DFT results

Calculations on Se on Si's site next to interstitial Ni in diamond cubic Si in Fd-3m (in its lowest form at each charge) with DFT-r2SCAN yield a transition level above valence band (+1/0) of 0.42 eV, a pressure coefficient of the transition level's height above the valence band (+1/0) of -21 meV/GPa and a pressure coefficient of the transition level's depth below the conduction band (+1/0) of 3 meV/GPa.